| Compound | Space group | System | experiment | Method | Computed VBM–CBM gap [eV] |
|---|---|---|---|---|---|
| rhombohedral Si2GeSn | R3m, no. 160 | (11-20) facet, 8.1-Å-thick slab passivated with hydrogen | - | DFT-LDA | 1.10 |
| triclinic Si3GeC2O2S2 | P1, no. 1 | - | - | DFT-LDA | 2.21 |
| monoclinic WGeSi | Cm, no. 8 | (010) facet, 9.2 Å thick | - | r2SCAN meta-GGA | 0.00 |
| orthorhombic strontium tin oxide | Imma, no. 74 | - | SrSnO3 (Pnma): band gap = 3.93 eV | DFT (PBE) | 1.97 |